r2SCAN+rVV10 gives Na2SrNpBr8 (P2/m) a computed least direct gap of 1.19 eV and a computed band gap with spin-orbit coupling of 1.27 eV.

HSE06 gives Rb3Pr2AcTe6 (C2/m) (remark: 4f levels left out) a computed least direct gap of 2.56 eV, a computed band gap with spin-orbit coupling of 1.84 eV and a computed least direct gap with spin-orbit coupling of 2.43 eV.